Simulation summary

## thermal ALD of TiSi2 on Si-terminated C54-TiSi2(111) from Ti(N(CH3)2)3Cp, then Si2Cl6, then H2, doses: 10 Pa for 2 s then 100 Pa for 10 s then 100 Pa for 10 s, with 5 s purges
a mean-field microkinetic model on optB88-vdW//rev-vdW-DF2 (worse than guessing on published processes) results
remark: this model missed its lab check; the model has no sink for the precursor's carbon, so any that stays limits growth; saturation is unsure, as dense layers rebuild the surface; no growth of TiSi2, with solid TiN favoured; that may be false, as this functional puts deposition too far uphill
net GPC (Si, 200 °C): 0.00 atoms/nm²
net GPC (Ti, 200 °C): 0.00 atoms/nm²